Simulation summary

Compound & Symmetry & System & Theory & Remark & Result \\
\hline
freestanding HfO$_2$ membrane with (010) faces and 3 cation layers, derived from the polar oIII polymorph (Pca2_1) & - & polar axis along c, clean surfaces & r2SCAN+rVV10 & not checked against measurements; it may have no barrier to the lower form; only metastable; the k-mesh can miss a band edge & ionisation energy (face with the higher vacuum level) 7.40 eV; ionisation energy (face with the lower vacuum level) 7.18 eV; electron affinity (face with the higher vacuum level) 3.71 eV; electron affinity (face with the lower vacuum level) 3.48 eV; calculated band gap (counting any surface states) 3.69 eV \\
gaseous La(tBu)Cl2 & - & name: (tert-butyl)dichlorolanthanum & ωB97X-D3(BJ) & - & La-C distance (center to ligand) 2.411 Å; La-Cl distance (center to ligand) 2.623 Å; smallest C-La-Cl angle 110 degrees; largest C-La-Cl angle 111 degrees; Cl-La-Cl angle 121 degrees \\
monoclinic ordered Hf$_{0.5}$Zr$_{0.5}$O$_2$ & Pc, monoclinic & V$_{O}$-V$_{Zr}$ associate, spin-1/2 center of approximate C1 symmetry in the -3 charge state, on the O site bonded to 1 Hf and 2 Zr (mean bond length 2.11 Å), polar o-phase, Hf and Zr ordered on alternate (001) planes & DD-PBE0 on HSE06 geometries & - & net spin on all the Hf atoms 0.33 electrons; net spin on all the O atoms 0.36 electrons; net spin on all the Zr atoms 0.31 electrons \\
gaseous SbH2(SiH3) & - & name: dihydrido(silyl)antimony & binary-encounter-Bethe (BEB) theory on Hartree-Fock orbitals with an ωB97M-V threshold & not checked against measurements & electron-impact ionization rate coefficient (Maxwellian electrons, kT = 2 eV) 4.6e-16 m³/s; electron-impact ionization rate coefficient (Maxwellian electrons, kT = 3 eV) 3.3e-15 m³/s; electron-impact ionization rate coefficient (Maxwellian electrons, kT = 5 eV) 1.9e-14 m³/s; electron-impact ionization rate coefficient (Maxwellian electrons, kT = 10 eV) 8.7e-14 m³/s \\
B adatom on the Al-terminated (110) surface of γ-TiAl & - & - & RPBE//rev-vdW-DF2 & the same calculation in rev-vdW-DF2 missed its lab check & formation energy (against BH3(g) and H2(g)) -0.15 eV \\
aqueous [Sc(C2O4)(H2O)5]⁺ & - & capped trigonal prismatic, singlet, ligand bound by 2 carboxyl O; ligand, in any protonation state: oxalate & ωB97M-V/SMD//B3LYP-D4 with no outer waters & - & Wiberg bond order from Sc to the ligand's carboxyl O 0.45; lowest Wiberg bond order from Sc to water 0.29; highest Wiberg bond order from Sc to water 0.36 \\
clean W(100) surface & - & one impact of a neutral 25 eV He atom, incident along the normal, on a line that passes 0.70 Å from W at the top and 1.64 Å from W 1.5 Å below the top, slab at 0 K, at the moment of the greatest force on the projectile & r2SCAN+rVV10 on r2SCAN geometries & not checked against measurements; one trajectory, not a mean & potential energy (relative to the slab at rest and the projectile far away) 15.09 eV \\
homogeneous gas-phase silylation step MoOCl$_4$ + SiH$_4$ → MoO(SiH$_3$)Cl$_3$ + HCl & - & - & transition-state theory with Eckart tunneling on ωB97M-V//ωB97X-D3(BJ) (ωB97X-V for some structures) & not checked against measurements & log10 of the rate constant in cm³ molecule⁻¹ s⁻¹ (100 °C, high-pressure limit) -29.9; log10 of the rate constant in cm³ molecule⁻¹ s⁻¹ (200 °C, high-pressure limit) -26.3; log10 of the rate constant in cm³ molecule⁻¹ s⁻¹ (300 °C, high-pressure limit) -23.9; log10 of the rate constant in cm³ molecule⁻¹ s⁻¹ (400 °C, high-pressure limit) -22.1 \\